Formula; Symmetry; Method; Resistivity times mean free path along worst axis [×10⁻¹⁶ Ω m²]
BaAg6Sn2; P4/mmm; DFT-r2SCAN; 20.6